Computed values

Within r²SCAN+rVV10, the reaction InCl* + F* + SiCl4(g) → InCl2* + SiFCl3(g) at a top In atom (originally bonded to 6 F) on InF3(01-12) (1.17 nm² cell) (remark: not checked against measurements; a state may be metastable) is found to have a reaction energy of the ligand uptake step of -0.53 eV. a Si dangling bond (backed by two Si and one O) near the interface of SiO2 on Si(001) (model 3) (0.7 Å into the Si from interface 2, total charge 0, reaction: Si• + HF → Si-F + H) was studied in DFT (r2SCAN) (remark: one path at one site in one model; a route with other bond changes is lower; the released atom ends up bonded, not free; only H's modes are counted, with one too many at the saddle; not checked against measurements), where its ZPE correction to the forward barrier (H) equals -0.120 eV, its zero-point energy contribution to the forward reaction barrier for deuterium equals -0.085 eV, its ZPVE correction to the reverse reaction barrier with H equals -0.009 eV, its ZPE(transition state) − ZPE(final state) for deuterium equals -0.006 eV, its zero-point energy of the products minus that of the reactants, with hydrogen equals -0.112 eV and its zero-point energy contribution to ΔE of reaction, with deuterium equals -0.079 eV. Within ωB97M-V//r²SCAN+rVV10, the reaction O-H* + HfCp(NMe2)3 → O-Hf(C5H5)(NMe2)2* + HNMe2 (HfCp(NMe2)3 = (cyclopentadienyl)tris(dimethylamido)hafnium) at a full inhibitor layer of butylphosphonic acid (bound by BuPO3H2 + OH* → PC4H10O3* + H2O; 3.4 per nm²) on a-SiO2 (4.1 OH/nm²) (1.45 nm² cell) (remark: not checked against measurements; from a constrained structure, not a true saddle; one patch of a glass that a learned potential made; the slab has a lower form; the true top may be higher) is found to have a saddle-point energy relative to the isolated reactants of 0.99 eV, an activation barrier from the adsorbed state of 1.94 eV and a change in transition-state energy on inhibition, inhibited minus uninhibited, most favourable site on each surface of 2.71 eV. Within RPBE, a Si dangling bond (backed by two N and one O) near the interface of SiO2 on Si3N4 (0.7 Å into the amorphous Si3N4 from interface 2, total charge 0, reaction: Si-H → bare Si + H on a nearby anion) (remark: one path at one site in one model; more than one step, with one saddle converged; not checked against measurements) is found to have an E_a,fwd of 2.04 eV and a reverse activation energy of 1.67 eV. Within rev-vdW-DF2//r²SCAN+rVV10, CO on clean Cu2O(111) (coverage 0.81 per nm², intact) (remark: distant slab atoms move, so it may depend on the cell's size; the surface is metastable, as it has a lower form) is found to have an adsorption energy, defined as E(adsorbate/surface) − E(surface) − E(free adsorbate) of -1.47 eV. Within ωB97M-V/SMD//B3LYP-D4 with no outer waters, the aqueous conversion of [Zn(H3SiO4)(OH)(H2O)4] (octahedral, singlet, ligand bound by 1 O, protonated at O ×3) to [Zn(H3SiO4)(OH)(H2O)3] (trigonal bipyramidal, singlet, ligand bound by 1 O, protonated at O ×3) (balanced by liquid water; ligand, in any protonation state: silicate) (remark: not checked against measurements) is found to have a ΔG° at 25 °C of -1.9 kJ/mol. gaseous RuCp(allyl)⁺ (doublet, cation of: (allyl)(cyclopentadienyl)ruthenium) was studied in ωB97X-D3(BJ), where its Hirshfeld atomic charge of Ru equals 0.54 e, its Hirshfeld partial charge on the cyclopentadienyl (Cp) ligand equals 0.32 e, its net Hirshfeld charge on the allyl ligand equals 0.13 e, its Hirshfeld spin population ρ_spin(Ru) equals 0.80, its total Hirshfeld spin population of the C5H5 fragment equals 0.11 and its Hirshfeld spin population on the allyl ligand equals 0.10. The reaction OH* + BuPO3H2 → O2P(OH)Bu* + H2O (BuPO3H2 = butylphosphonic acid) on m-ZrO2(-111) hydroxylated with 4.5 bridging OH nm⁻² (1.33 nm² cell, gas at 10 Pa) was studied in transition-state theory on r²SCAN+rVV10 (remark: this method missed its lab check on sticking probabilities; an upper limit; includes a rearrangement of the surface; no saddle was found; with estimated vibrations), where its log10 of the net rate per site in s⁻¹ at 150 °C, ignoring competing reactions equals 4.3, its log10 of the net rate per site in s⁻¹ at 250 °C, ignoring competing reactions equals 4.3, its log10 of the net rate per site in s⁻¹ at 350 °C, ignoring competing reactions equals 4.3 and its log10 of the net rate per site in s⁻¹ at 450 °C, ignoring competing reactions equals 4.2. An N atom (bonded to H, and to O of the surface; accepting 2 H bonds from O) of intact adsorbed NH on α-Al2O3 (0001) (hydroxylated, bridging OH: 15.3 nm⁻²) (coverage 0.73 per nm²) was studied in PBEsol ΔSCF on r²SCAN+rVV10 geometries (remark: not checked against measurements; at best metastable, as a reacted form is lower; less sure, as electrons probably drifted into a level that the hole pulls down), where its N 1s binding energy shift relative to N bonded to 3 H in gas-phase NH3 equals -3.27 eV. An O atom (bonded to 4 In; 3.82 Å from the defect) at an O vacancy holding two H (charge 0; as two H on metals; the missing O was bonded to 1 In, 1 Ga and 1 Zn; nearest metals Zn at 1.9 Å, Ga at 1.9 Å, In at 2.3 Å, Zn at 3.4 Å and Zn at 3.5 Å) in amorphous In-Ga-Zn oxide (In:Ga:Zn = 5:1:6) was studied in LAK on r²SCAN geometries (remark: such values missed their lab check; a learned potential made the glass), where its oxygen-17 quadrupolar coupling C_Q equals 1.84 MHz. strontium substituting for zinc at the 180-degree domain wall on (21-30) in wurtzite ZnO (an IDB* with a kink every 2½ cells, whose step moves those kinks, charge 0, one defect per 89 Å² of wall) was studied in r²SCAN+rVV10 (remark: not checked against measurements), where its barrier to the wall stepping through the defect in the more favorable direction equals 0.378 eV, its E_b (wall step through the defect, harder direction) equals 0.391 eV, its largest overall uphill energy for the domain wall to get past the defect, easier of the two directions equals 0.692 eV, its maximum cumulative energy rise as the domain wall passes the defect, harder direction equals 0.710 eV and its clean-wall barrier for an equal wall area equals 0.491 eV. A freestanding (100) thin film (t = 1.1 nm) of cubic CoSi (space group P2_13, #198) (20 atomic layers, both faces Co/Si-terminated and cut 0.87 Å above the next Co/Si layer, 300 K, current along the more conductive in-plane <100> axis) was studied in PBEsol on rescaled r²SCAN geometries (remark: not checked against measurements; functionals differ widely on its moments), where its ballistic Landauer conductance per unit width at μ − E_F = -0.2 eV equals 4.23 G₀/nm, its ballistic Landauer conductance per unit width at μ − E_F = -0.1 eV equals 3.16 G₀/nm, its ballistic Landauer conductance per unit width at μ − E_F = +0.1 eV equals 4.39 G₀/nm and its ballistic Landauer conductance per unit width at μ − E_F = +0.2 eV equals 3.90 G₀/nm. Within PBEsol ΔSCF on HSE06 geometries, a Ge atom (bonded to 3 Si at 2.37 to 2.42 Å and 1 Ge at 2.38 Å; 3.9 Å from the defect's centre; 4.9 Å into the Si0.75Ge0.25 from the interface) at a Si vacancy (charge -2; 4.8 Å into the Si0.75Ge0.25 from the interface) in a stack of SiO2 on Si0.75Ge0.25(001) strained to Si (remark: atoms' shifts narrowly missed their lab check; one small model of the interface; the alloy is an ordered stand-in) is found to have a ΔBE (Ge 2p, same atom, with defect minus without) of -0.83 eV, an initial-state contribution to the Ge 2p core-level shift relative to the same atom without the defect of -0.78 eV and a final-state contribution to the Ge 2p core-level shift relative to the same atom without the defect of -0.05 eV. a slab model of the orthorhombic Pca21 Hf0.5Zr0.5O2 (111) surface (free-standing, 6 cation layers) (polar axis c, Hf and Zr in alternate planes, bare) was studied in r²SCAN+rVV10 (remark: not checked against measurements), where its average Bader charge on the cations of cation plane 1, counting from the surface with positive polarization charge equals 2.64 e, its average Bader charge on the cations of cation plane 2, counting from the surface with positive polarization charge equals 2.67 e, its average Bader charge on the cations of cation plane 3, counting from the surface with positive polarization charge equals 2.67 e, its average Bader charge on the cations of cation plane 4, counting from the surface with positive polarization charge equals 2.67 e, its average Bader charge on the cations of cation plane 5, counting from the surface with positive polarization charge equals 2.68 e and its average Bader charge on the cations of cation plane 6, counting from the surface with positive polarization charge equals 2.64 e. gaseous RhCp(CNMe)⁺ (cation of: (cyclopentadienyl)(methyl isocyanide)rhodium) was studied in ωB97M-V//ωB97X-D3(BJ), where its 2S+1 (ground state) equals 2. Within DFT (r2SCAN), a nearest-neighbor Zn(Ga)–Sn(Ga) pair in monoclinic InGaZnO4 (space group P2/m, #10) (Ga and Zn ordered in rows, charge 0) (remark: such values missed their lab check, which had only other elements) is found to have an initial-state Zn 2p core-level binding energy shift relative to the pristine crystal for an atom 1.6 Å from the defect center of -0.04 eV, an initial-state ΔE_B(Zn 2p) w.r.t. perfect crystal (avg. of 2 atoms at r = 2.9 Å from defect center, lower-valued of 2 site types at this r) of -0.16 eV, an initial-state Zn 2p core-level binding energy shift relative to the pristine crystal, averaged over 2 atoms at 2.9 Å from the defect center (higher value of 2 inequivalent site types at that distance) of 0.11 eV and an initial-state Zn 2p core-level shift (CLS) in binding energy vs. pristine bulk, mean over 2 atoms 4.3 Å from the defect centre of -0.15 eV. N(CH3)2 adsorbed on Al/Co-terminated CoAl(110) (0.91 nm² cell) was studied in optB88-vdW//rev-vdW-DF2 (remark: not checked against measurements), where its average formation energy ΔE_form per adsorbed species at 1.1 adsorbates/nm², with gaseous CH4, NH3 and H2 as references equals 1.16 eV, its average formation energy ΔE_form per adsorbed species at 2.2 adsorbates/nm², with gaseous CH4, NH3 and H2 as references equals 1.12 eV, its average formation energy ΔE_form per adsorbed species at 3.3 adsorbates/nm², with gaseous CH4, NH3 and H2 as references equals 1.17 eV and its average formation energy ΔE_form per adsorbed species at 4.4 adsorbates/nm², with gaseous CH4, NH3 and H2 as references equals 1.16 eV. Li and Ta co-doped wurtzite GaN (8.33% and 8.33% of cation sites, respectively) (stress-free, one quasi-random Ga40Li4Ta4N48 cell) was studied in hybrid DFT (HSE06) (remark: not checked against measurements), where its k_t² equals 1.6 %. Within rev-vdW-DF2//r²SCAN+rVV10, CO adsorbed on hydroxylated β-Ga2O3(010), with 5.8 terminal OH and 5.8 bridging OH per nm² (coverage 0.73 per nm², intact) (remark: not checked against measurements) is found to have an adsorption energy, defined as E(adsorbate/surface) − E(surface) − E(free adsorbate) of -0.23 eV. Within DFT (r2SCAN), an Rh atom inserted into amorphous Ni50Ta50 (relaxed from the largest voids, mean over sites) (remark: a learned potential made the glass) is found to have a Rh Bader charge in the transition state for the lowest-barrier migration hop of -1.07 e, a volume of the Bader basin of Rh at the easiest hop's saddle of 17.2 Å3, a μ(Rh) at the saddle point, lowest-barrier hop of 0.0 μB and a nearest-neighbor distance of Rh at the saddle point of the lowest-barrier hop of 2.39 angstrom. Within HSE06 on r²SCAN geometries, a Zn atom (neighbours O at 1.93, 1.97 and 2.00 Å; H at 1.65 Å; nearest metal Zn at 2.94 Å; 1.65 Å from the defect) at an O vacancy holding one H (charge -1; as H on metal; the missing O was bonded to 4 Zn; nearest metals Zn at 1.9 Å, Zn at 2.1 Å, Zn at 2.1 Å, Zn at 2.8 Å and Zn at 3.0 Å) in a-InGaZnO (In:Ga:Zn = 1:1:4) (remark: such values missed their lab check; a learned potential made the glass; it may ionize in a larger cell; metals trap two of the electrons, and in HSE06 such forms are almost never as stable as charge +1) is found to have a ⁶⁷Zn C_Q of -10.9 MHz and an asymmetry parameter η of the electric field gradient tensor of 0.50. Within RPBE//r²SCAN+rVV10, the reaction Cl* + H* → HCl(g) (recombinative desorption) at neighbouring atoms of two dimers in one row (Si-Cl and Si-H) on Si(001)-2×1 with H background coverage around the reaction site and one As atom just beneath that site (2.36 nm² cell) (remark: not checked against measurements) is found to have an overall reaction energy, products separated of 1.66 eV, a reaction energy with products still adsorbed of 1.69 eV and a ΔE_des of the gaseous product of -0.02 eV. H atom transfer from adsorbed HCHO to the Si-terminated (112) surface of tetragonal MoSi2, leaving HCO* was studied in RPBE//rev-vdW-DF2, where its barrier height from the adsorbed reactant to the transition state equals 1.27 eV and its E_a,app (from the gas-phase reactant) equals 0.09 eV. Within r²SCAN+rVV10, a single Ru adatom on Si(111), with one CH3 on each top Si atom (unreacted with the surface) (remark: this method missed its lab check; may include a change of the surface itself; an atom lies within the surface) is found to have an atomic binding energy to the surface, referenced to the atom in vacuum (positive if bound) of 4.85 eV.